Computed values

When ordered W₀.₂₅Mo₀.₇₅SeS (space group P3m1) is calculated with r²SCAN+rVV10, the density-of-states mass of conduction electrons is 1.9 m0, the 300 K effective density of conduction-band states NC is 6.6e+19 cm^-3, the energy offset of the second conduction band from the first is 0.00 eV, the effective hole mass is 1.1 m0, the hole DOS effective mass is 1.1 m0 and the effective valence band density of states (300 K) is 2.9e+19 cm^-3.